Relaxed structures from a DFT study of SiHF adsorbed on Pt(111)

They can include metastable forms and reference structures, such as a clean host or a free molecule. Learned potentials proposed many of the starting structures, and made any amorphous part.

A slab (FHPt76Si), relaxed in rev-vdW-DF2 with the first 38 atoms held:
79
Lattice="12.1874 0 0 -6.0937 10.5546 0 0 0 22.5" pbc="T T F"
Pt 0 0 6
Pt 4.811 0.555 6
Pt 9.622 1.111 6
Pt 2.245 1.667 6
Pt 7.056 2.222 6
Pt -0.321 2.777 6
Pt 4.49 3.333 6
Pt 9.301 3.889 6
Pt 1.924 4.444 6
Pt 6.735 5 6
Pt -0.641 5.555 6
Pt 4.169 6.111 6
Pt -3.207 6.666 6
Pt 1.604 7.222 6
Pt 6.414 7.777 6
Pt -0.962 8.333 6
Pt 3.849 8.888 6
Pt -3.528 9.444 6
Pt 1.283 9.999 6
Pt 3.207 0.37 8.283
Pt 8.018 0.926 8.283
Pt 0.641 1.481 8.283
Pt 5.452 2.037 8.283
Pt 10.263 2.592 8.283
Pt 2.886 3.148 8.283
Pt 7.697 3.703 8.283
Pt 0.321 4.259 8.283
Pt 5.132 4.814 8.283
Pt -2.245 5.37 8.283
Pt 2.566 5.925 8.283
Pt 7.377 6.481 8.283
Pt 0 7.036 8.283
Pt 4.811 7.592 8.283
Pt -2.566 8.147 8.283
Pt 2.245 8.703 8.283
Pt -5.132 9.258 8.283
Pt -0.321 9.814 8.283
Pt 4.49 10.369 8.283
Pt 1.605 0.18 10.543
Pt 11.221 1.29 10.537
Pt 8.657 2.4 10.541
Pt 1.293 2.952 10.539
Pt 6.094 3.508 10.542
Pt -1.279 4.07 10.537
Pt 3.533 4.617 10.538
Pt 8.341 5.183 10.54
Pt 0.969 5.739 10.54
Pt 5.774 6.293 10.537
Pt -1.595 6.856 10.536
Pt 3.207 7.404 10.543
Pt -4.165 7.965 10.54
Pt 5.443 9.071 10.541
Pt 6.413 0.728 10.576
Pt 3.865 1.829 10.567
Pt 0.65 8.527 10.563
Pt -1.916 9.637 10.564
Pt 2.866 10.181 10.567
Pt 0.008 0.004 12.833
Pt 9.643 1.115 12.835
Pt 2.244 1.673 12.845
Pt 7.073 2.254 12.836
Pt -0.313 2.784 12.829
Pt 4.487 3.348 12.837
Pt 9.311 3.893 12.831
Pt 1.93 4.442 12.834
Pt 6.738 5.01 12.831
Pt -0.633 5.552 12.83
Pt 4.174 6.117 12.832
Pt -3.205 6.67 12.831
Pt 1.614 7.21 12.838
Pt 6.417 7.778 12.829
Pt -0.966 8.306 12.827
Pt 3.862 8.89 12.844
Pt -3.534 9.442 12.84
Pt 4.778 0.579 12.975
Pt 1.33 9.987 12.975
Si 6.124 0.058 14.785
H 6.588 1.131 15.713
F -0.472 9.461 15.794

A slab (FHPt76Si), relaxed in rev-vdW-DF2 with the first 38 atoms held:
79
Lattice="12.1874 0 0 -6.0937 10.5546 0 0 0 22.5" pbc="T T F"
Pt 0 0 6
Pt 4.811 0.555 6
Pt 9.622 1.111 6
Pt 2.245 1.667 6
Pt 7.056 2.222 6
Pt -0.321 2.777 6
Pt 4.49 3.333 6
Pt 9.301 3.889 6
Pt 1.924 4.444 6
Pt 6.735 5 6
Pt -0.641 5.555 6
Pt 4.169 6.111 6
Pt -3.207 6.666 6
Pt 1.604 7.222 6
Pt 6.414 7.777 6
Pt -0.962 8.333 6
Pt 3.849 8.888 6
Pt -3.528 9.444 6
Pt 1.283 9.999 6
Pt 3.207 0.37 8.283
Pt 8.018 0.926 8.283
Pt 0.641 1.481 8.283
Pt 5.452 2.037 8.283
Pt 10.263 2.592 8.283
Pt 2.886 3.148 8.283
Pt 7.697 3.703 8.283
Pt 0.321 4.259 8.283
Pt 5.132 4.814 8.283
Pt -2.245 5.37 8.283
Pt 2.566 5.925 8.283
Pt 7.377 6.481 8.283
Pt 0 7.036 8.283
Pt 4.811 7.592 8.283
Pt -2.566 8.147 8.283
Pt 2.245 8.703 8.283
Pt -5.132 9.258 8.283
Pt -0.321 9.814 8.283
Pt 4.49 10.369 8.283
Pt 1.616 0.185 10.542
Pt 11.229 1.293 10.539
Pt 8.655 2.405 10.535
Pt 1.294 2.958 10.541
Pt -1.279 4.073 10.535
Pt 8.339 5.185 10.54
Pt 0.973 5.732 10.537
Pt 5.777 6.291 10.543
Pt -1.596 6.858 10.54
Pt 3.215 7.394 10.541
Pt -4.159 7.967 10.539
Pt 0.647 8.514 10.542
Pt 5.457 9.071 10.538
Pt 2.884 10.18 10.539
Pt 6.407 0.738 10.565
Pt 3.865 1.851 10.576
Pt 6.086 3.514 10.564
Pt 3.545 4.607 10.566
Pt -1.909 9.648 10.567
Pt 0.009 0.004 12.83
Pt 9.639 1.113 12.831
Pt 2.231 1.669 12.837
Pt 7.101 2.232 12.827
Pt -0.313 2.788 12.83
Pt 9.319 3.899 12.83
Pt 1.927 4.462 12.835
Pt 6.758 5.016 12.839
Pt -0.632 5.559 12.83
Pt 4.178 6.124 12.844
Pt -3.19 6.672 12.831
Pt 1.615 7.229 12.833
Pt 6.426 7.784 12.831
Pt -0.948 8.332 12.843
Pt 3.866 8.895 12.829
Pt -3.518 9.438 12.836
Pt 1.309 9.995 12.84
Pt 4.827 0.515 12.977
Pt 4.495 3.387 12.973
Si 4.613 1.948 14.783
H 3.455 1.814 15.716
F 5.868 2.092 15.784
